crystal; case; theory; remark; result
amorphous oxide of In and Zn in the atomic ratio 1:5; O atom (neighbours Zn at 1.99 Å (which has 4 O), Zn at 2.00 Å (4 O), Zn at 2.06 Å (4 O), In at 2.08 Å (5 O)), defect-free, quenched sample 3, 1 eV broadening, energy scale calibrated to ZnO's measured peak; r²SCAN with half a core hole; "such values missed their lab check; a learned potential made the glass"; "leading-edge position of the O K-edge XAS at σ_abs = 0.25 Mb 531.48 eV; center of mass of the O K-edge XAS spectrum between 528 and 548 eV 538.58 eV; energy position of peak 1 of 3 in the O K-edge X-ray absorption near-edge structure 535.1 eV; O K-edge XAS peak position (peak 2 of 3) 537.9 eV; photon energy at the 3rd of 3 O K-edge absorption maxima 546.4 eV"
low-density amorphous InGaZnO4 (5.24 g/cm³); "O atom (neighbours Ga at 1.84 Å (which has 4 O), Ga at 1.88 Å (3 O), In at 2.07 Å (5 O); 2.97 Å from the defect) at an O vacancy (charge 0; the missing O was bonded to 1 In, 1 Ga and 1 Zn; nearest metals Ga at 1.5 Å, Zn at 1.7 Å, In at 2.3 Å, Zn at 3.0 Å and Zn at 3.2 Å), 1 eV broadening, energy scale calibrated to ZnO's measured peak"; LAK with a full core hole on r²SCAN geometries; "such values missed their lab check; a learned potential made the glass; the structure isn't a minimum in HSE06"; "leading-edge position of the O K-edge XAS at σ_abs = 0.25 Mb 532.09 eV; center of mass of the O K-edge XAS spectrum between 528 and 548 eV 538.71 eV; energy position of peak 1 of 3 in the O K-edge X-ray absorption near-edge structure 534.5 eV; O K-edge XAS peak position (peak 2 of 3) 537.6 eV; photon energy at the 3rd of 3 O K-edge absorption maxima 543.2 eV"
amorphous oxide of In and Ga in the atomic ratio 1:2; O atom (neighbours Ga at 1.82 Å (which has 4 O), In at 2.06 Å (5 O), In at 2.12 Å (6 O)), defect-free, quenched sample 6, 1 eV broadening, energy scale calibrated to ZnO's measured peak; r²SCAN with a full core hole; "such values missed their lab check; a learned potential made the glass"; "leading-edge position of the O K-edge XAS at σ_abs = 0.25 Mb 532.19 eV; center of mass of the O K-edge XAS spectrum between 528 and 548 eV 538.44 eV; energy position of peak 1 of 2 in the O K-edge X-ray absorption near-edge structure 535.3 eV; O K-edge XAS peak position (peak 2 of 2) 536.9 eV"
amorphous oxide of In and Zn in the atomic ratio 1:1; O atom (neighbours Zn at 1.95 Å (which has 4 O), Zn at 1.98 Å (4 O), In at 2.17 Å (5 O), In at 2.21 Å (6 O)), defect-free, quenched sample 7, 1 eV broadening, energy scale calibrated to ZnO's measured peak; r²SCAN with a full core hole; "such values missed their lab check; a learned potential made the glass"; "leading-edge position of the O K-edge XAS at σ_abs = 0.25 Mb 531.74 eV; center of mass of the O K-edge XAS spectrum between 528 and 548 eV 538.32 eV; energy position of peak 1 of 2 in the O K-edge X-ray absorption near-edge structure 533.9 eV; O K-edge XAS peak position (peak 2 of 2) 537.4 eV"
amorphous In-Ga-Zn oxide (In:Ga:Zn = 2:2:1); O atom (neighbours In at 2.04 Å (which has 5 O), In at 2.09 Å (5 O), Zn at 2.31 Å (6 O), In at 2.37 Å (6 O)), defect-free, quenched sample 6, 1 eV broadening, energy scale calibrated to ZnO's measured peak; r²SCAN with a full core hole; "such values missed their lab check; a learned potential made the glass"; "leading-edge position of the O K-edge XAS at σ_abs = 0.25 Mb 531.06 eV; center of mass of the O K-edge XAS spectrum between 528 and 548 eV 538.32 eV; energy position of peak 1 of 4 in the O K-edge X-ray absorption near-edge structure 532.1 eV; O K-edge XAS peak position (peak 2 of 4) 533.8 eV; photon energy at the 3rd of 4 O K-edge absorption maxima 538.1 eV; O K-edge XAS peak position (4th of 4 peaks) 543.2 eV"
Ga2O3 with an amorphous structure; O atom (of those within 4 Å) whose 1s level changes most at an O vacancy (charge +2); r²SCAN with a full core hole; "such values missed their lab check; a learned potential made the glass; some sites aren't minima in HSE06; some sites include a lasting rearrangement of the glass"; "mean O K-edge absorption onset over 39 sites (cross-section threshold 0.25 Mb, 1 eV broadening, calibrated to the measured ZnO peak) 532.61 eV; onset energy E_onset of the O K absorption edge at 0.25 Mb (smallest of 39 site values, 1 eV broadening, calibrated against the measured ZnO peak) 530.46 eV; highest O K-edge XAS onset energy among 39 sites (at a cross section of 0.25 Mb, broadened by 1 eV, aligned to the experimental ZnO peak) 533.46 eV; 1σ dispersion in the onset position of the oxygen K absorption edge over 39 sites 0.55 eV; mean O K-edge absorption onset over the 34 sites bonded to 3 Ga (cross-section threshold 0.25 Mb, 1 eV broadening, calibrated to the measured ZnO peak) 532.73 eV; mean O K-edge absorption onset over the 3 sites bonded to 4 Ga (cross-section threshold 0.25 Mb, 1 eV broadening, calibrated to the measured ZnO peak) 532.35 eV"
amorphous indium gallium zinc oxide with an atomic ratio of In:Ga:Zn = 1:4:1; "O atom (neighbours Ga at 1.80 Å (which has 3 O), Ga at 1.95 Å (5 O), Zn at 1.95 Å (4 O); 2.7 Å from the defect) at an O vacancy (charge +2; the missing O was bonded to 1 In, 1 Ga and 1 Zn; nearest metals Ga at 2.4 Å, Zn at 2.6 Å, In at 2.6 Å, Ga at 2.8 Å and Ga at 2.9 Å), 1 eV broadening, energy scale calibrated to ZnO's measured peak"; LAK with a full core hole on r²SCAN geometries; "such values missed their lab check; a learned potential made the glass"; "leading-edge position of the O K-edge XAS at σ_abs = 0.25 Mb 531.13 eV; center of mass of the O K-edge XAS spectrum between 528 and 548 eV 538.65 eV; energy position of peak 1 of 5 in the O K-edge X-ray absorption near-edge structure 531.5 eV; O K-edge XAS peak position (peak 2 of 5) 533.1 eV; photon energy at the 3rd of 5 O K-edge absorption maxima 535.2 eV; O K-edge XAS peak position (4th of 5 peaks) 539.0 eV"
amorphous In-Ga oxide (In:Ga = 1:5); O atom (neighbours Ga at 1.84 Å (which has 4 O), Ga at 1.85 Å (4 O), In at 2.19 Å (6 O)), defect-free, quenched sample 8, 1 eV broadening, energy scale calibrated to ZnO's measured peak; r²SCAN with a full core hole; "such values missed their lab check; a learned potential made the glass"; "leading-edge position of the O K-edge XAS at σ_abs = 0.25 Mb 532.70 eV; center of mass of the O K-edge XAS spectrum between 528 and 548 eV 538.66 eV; energy position of peak 1 of 2 in the O K-edge X-ray absorption near-edge structure 534.3 eV; O K-edge XAS peak position (peak 2 of 2) 538.2 eV"
amorphous Ga-Zn oxide (Ga:Zn = 1:5); O atom (neighbours Ga at 1.88 Å (which has 4 O), Zn at 1.99 Å (4 O), Zn at 2.00 Å (4 O), Zn at 2.08 Å (5 O)), defect-free, quenched sample 5, 1 eV broadening, energy scale calibrated to ZnO's measured peak; LAK with a full core hole on r²SCAN geometries; "such values missed their lab check; a learned potential made the glass"; "leading-edge position of the O K-edge XAS at σ_abs = 0.25 Mb 532.66 eV; center of mass of the O K-edge XAS spectrum between 528 and 548 eV 538.67 eV; energy position of peak 1 of 3 in the O K-edge X-ray absorption near-edge structure 535.1 eV; O K-edge XAS peak position (peak 2 of 3) 537.5 eV; photon energy at the 3rd of 3 O K-edge absorption maxima 543.9 eV"
amorphous oxide of In and Zn in the atomic ratio 2:1; "O atom (neighbours In at 2.17 Å (which has 5 O), In at 2.18 Å (4 O), In at 2.26 Å (6 O), In at 2.30 Å (6 O); 3.77 Å from the defect) at an O vacancy (charge 0; the missing O was bonded to 2 In and 1 Zn; nearest metals In at 1.5 Å, In at 1.9 Å, Zn at 2.1 Å, Zn at 3.6 Å and In at 3.6 Å), 1 eV broadening, energy scale calibrated to ZnO's measured peak"; r²SCAN with a full core hole; "such values missed their lab check; a learned potential made the glass; includes a lasting rearrangement of the glass"; "leading-edge position of the O K-edge XAS at σ_abs = 0.25 Mb 531.47 eV; center of mass of the O K-edge XAS spectrum between 528 and 548 eV 537.93 eV; energy position of peak 1 of 2 in the O K-edge X-ray absorption near-edge structure 533.3 eV; O K-edge XAS peak position (peak 2 of 2) 538.8 eV"
amorphous In-Ga-Zn oxide (In:Ga:Zn = 4:1:1); O atom (neighbours In at 2.16 Å (which has 6 O), In at 2.16 Å (6 O), In at 2.23 Å (6 O), In at 2.24 Å (6 O)), defect-free, quenched sample 7, 1 eV broadening, energy scale calibrated to ZnO's measured peak; r²SCAN with a full core hole; "such values missed their lab check; a learned potential made the glass"; "leading-edge position of the O K-edge XAS at σ_abs = 0.25 Mb 531.75 eV; center of mass of the O K-edge XAS spectrum between 528 and 548 eV 538.05 eV; energy position of peak 1 of 2 in the O K-edge X-ray absorption near-edge structure 533.1 eV; O K-edge XAS peak position (peak 2 of 2) 537.9 eV"
amorphous indium gallium zinc oxide with an atomic ratio of In:Ga:Zn = 1:2:1; "O atom (of a hydroxyl; neighbours Ga at 1.87 Å (which has 4 O), Zn at 2.02 Å (4 O); H at 0.970 Å; 0.97 Å from the defect) at interstitial H (charge +1; as a hydroxyl; nearest metals Ga at 2.5 Å, Zn at 2.5 Å, Zn at 2.6 Å, In at 2.8 Å and Ga at 3.0 Å), 1 eV broadening, energy scale calibrated to ZnO's measured peak"; r²SCAN with half a core hole; "such values missed their lab check; a learned potential made the glass"; "leading-edge position of the O K-edge XAS at σ_abs = 0.25 Mb 534.51 eV; center of mass of the O K-edge XAS spectrum between 528 and 548 eV 540.41 eV; E_peak of the O K-edge absorption (single peak) 539.5 eV"